1. rock-salt MgO: PET-MAD-S 1.6 (machine-learned potential) mean phonon thermal conductivity κ_ph at a temperature of 300 K 53.37 W/m·K, mean κ_lat of the monoisotopic crystal at T = 300 K 61.85 W/m·K; vs experimental value: thermal conductivity = 37.7 W/(m K) (cubic, 311 K)